First-principles data

| Compound | System | Theory | Remark | lg(r_net / s⁻¹) per site, competing pathways excluded, T = 250 °C | lg(r_net / s⁻¹) per site, competing pathways excluded, T = 400 °C | lg(r_net / s⁻¹) per site, competing pathways excluded, T = 550 °C |
|---|---|---|---|---|---|---|
| non-crystalline SiO₂ with 4.1 surface OH groups per square nanometer | reaction [C6H5O3P]H* + MoCl5 → [C6H5O3P]MoCl4* + HCl at a full inhibitor layer of phenylphosphonic acid (bound by PhPO3H2 + OH* → PC6H6O3* + H2O; 3.4 per nm²), less one molecule per cell,, 10 Pa gas pressure, 1.45 nm² cell | transition-state theory on HSE06-D3(BJ)//r2SCAN+rVV10 | not checked against measurements; a chelated product may be lower; from a constrained structure, not a true saddle; one patch of a glass that a learned potential made; the products lie above the transition state; the slab has a lower form; with estimated vibrations | -6.3 | -1.3 | 0.1 |